a tetragonal silver gallium sulfide(110) slab (18.0 Å film) was studied in PBE+D3(BJ), where its electron affinity χ equals 4.10 eV.